rhombohedral Nb₂Co₃Zn₂ (R-3m, #166), spin-unpolarized by DFT-HSE06 => calculated E_gap 0.00 eV
BaZnCd6 (P4/mmm), +2% biaxial strain in the (110) plane by r2SCAN+SOC => calculated E_gap 0.00 eV
gamma-nickel orthosilicate, (001) biaxial strain, ε = +3% by DFT-r2SCAN (remark: doubtful) => calculated E_gap 2.16 eV
tetragonal Co₃PtNi₄ (P4/mmm, #123) by DFT-PBEsol => calculated E_gap 0.00 eV
alpha-oxygen (O), at 3 GPa by DFT (LDA) => calculated E_gap 0.70 eV
X2-Sc2SiO5 (C2/c) by DFT-HSE06 => calculated E_gap 6.40 eV
trigonal Hg₂Zn₄SeTe₅ (P3m1, #156) by DFT-PBEsol => calculated E_gap 0.00 eV
tetragonal AgCuBi (I4/mmm, #139) by HSEsol => calculated E_gap 0.00 eV
trigonal ZrW₂S₄Se₂ (P-3m1, #164) by rev-vdW-DF2 => calculated E_gap 0.00 eV
trigonal ZrS₂O₆ (P-3m1, #164), constrained to the ZrSe₂O₆ lattice by GW (G0W0@r2SCAN) => calculated E_gap 5.32 eV
trigonal YSc₄GaN₆ (P3m1, #156) by GW (G0W0@HSE06) => calculated E_gap 1.37 eV
CoCuAl2 (I4/mmm), -2% uniaxial strain along [110] by LAK => calculated E_gap 0.00 eV
tetragonal ScHfRuIn (P4mm, #99) by DFT-HSE06 => calculated E_gap 0.00 eV
IF5 (Cmc21), at 3 GPa by GW (G0W0@r2SCAN) => calculated E_gap 8.13 eV
Sr2TiPtO6 (I4/m) by N12-SX => calculated E_gap 2.72 eV
SbAlCl6 (C2/m), +0.5% biaxial strain in the (010) plane by rev-vdW-DF2 => calculated E_gap 3.16 eV